Simulation summary

MACE-MPA-0 (machine-learned potential) run on Fe3As (space group Pm-3m), (111) surface, 6.2 Å film finished: surface energy = 1.16 J/m2
r2SCAN meta-GGA run on MoP₂(100) (space group Cmc2₁, orthorhombic), 9.4 Å slab finished: surface energy = 2.42 J/m2
DFT-LDA run on MgSn₂Sb₂(100) (space group Cmc2₁, orthorhombic), 4.7 Å slab (remark: doubtful: it includes the strain energy of another functional's geometry) finished: surface energy = 0.46 J/m2
SevenNet-l3i5 (machine-learned potential) run on Mg₂LaZn₄(100) (space group I4/mmm, tetragonal), 3.5 Å slab finished: surface energy = 0.76 J/m2
DFT (PBEsol) run on Zn₃SSeTe(100) (space group Imm2, orthorhombic), 8.1 Å slab finished: surface energy = 0.36 J/m2
r2SCAN meta-GGA run on LaCuZnGa₂(100) (space group I4̄m2, tetragonal), 6.4 Å slab finished: surface energy = 1.34 J/m2
HSE06 hybrid DFT run on RbKCdO₂(110) (space group I4mm, tetragonal), 11.3 Å slab finished: surface energy = 0.14 J/m2
MACE-MPA-0 (machine-learned potential) run on Ag₄CuIn(112̄0) (space group P3m1, trigonal), 5.9 Å slab finished: surface energy = 0.60 J/m2
r2SCAN meta-GGA run on MnCoB2 (space group Pmc21), (010) surface, 7.9 Å film finished: surface energy = 2.08 J/m2
r2SCAN meta-GGA run on Y₄AsTe₃(100) (space group I4/mmm, tetragonal), 9.0 Å slab finished: surface energy = 0.46 J/m2
PET-OMat-S (machine-learned potential) run on Zr4RuAlC2 (space group P-6m2), (11-20) surface, 6.5 Å film finished: surface energy = 1.66 J/m2
HSE06 hybrid DFT run on CaAuZn3 (space group I4mm), (100) surface, 6.1 Å film (remark: doubtful: it includes the strain energy of another functional's geometry) finished: surface energy = 0.85 J/m2
MACE-MPA-0 (machine-learned potential) run on SrCoNiP2 (space group I-4m2), (100) surface, 3.8 Å film finished: surface energy = 1.02 J/m2
MS0 run on AgCu₂PSe₄(100) (space group I4̄2m, tetragonal), 14.3 Å slab (remark: doubtful: it includes the strain energy of another functional's geometry) finished: surface energy = 0.36 J/m2
PET-OMat-S (machine-learned potential) run on HfPtSi(010) (space group P2₁/m, monoclinic), 5.8 Å slab finished: surface energy = 2.09 J/m2
HSE06 hybrid DFT run on La₃AuGa₃Ge₂(101̄0) (space group P6̄2m, hexagonal), 12.6 Å slab (remark: doubtful: it includes the strain energy of another functional's geometry) finished: surface energy = 0.80 J/m2